Compound	Symmetry	Case	Method	Remark	Result
chalcopyrite CuBS2	-	-	PET-OMAD-S (machine-learned potential)	-	C44 79.33 GPa; Poisson's ratio (Hill) 0.278; longitudinal sound speed in the polycrystalline material 7.027 km/s; transverse wave speed cT in a polycrystalline solid 3.898 km/s; θD from the mean sound velocity 539.6 K
YSc2InN4	R3m	-	TM	-	V/N 12.5 Å³/atom
BeCdSe2 (beryllium cadmium selenide)	Cm, no. 8	-	PET-OMat-S (machine-learned potential)	-	E_form -0.66 eV per atom
SnRaLiNaSe4	I-4, no. 82	-	PET-MAD-S 1.6 (machine-learned potential)	-	transverse wave speed cT in a polycrystalline solid 1.699 km/s; θD from the mean sound velocity 182.0 K
intermetallic Mg2Ni	I4/mcm, no. 140	-	PBEsol+DMFT	-	theoretical E_gap 0.00 eV
AlB2-type zirconium diboride	-	-1.6% uniaxial strain along [1-100]	SevenNet-l3i5 (machine-learned potential)	without LO-TO splitting	maximum zone-center phonon frequency (no LO-TO splitting) 778 1/cm
Ti4Si3Ge	Cmmm, no. 65	-	PET-MAD-S 1.6 (machine-learned potential)	-	incompressibility 130 GPa
intermetallic ZrNbBi	I4/mmm, no. 139	-	TM	-	V/N 22.0 Å³/atom